S at the Σ5 (310)[001] symmetric tilt grain boundary in fcc Cu, substituting for Cu, 2.47 solute atoms per nm² / DFT (r2SCAN) / minimum S-Cu internuclear distance 2.27 angstrom / sulfur solute charge by Bader partitioning -0.78 e / additional expansion perpendicular to the boundary plane vs. the clean boundary 0.06 angstrom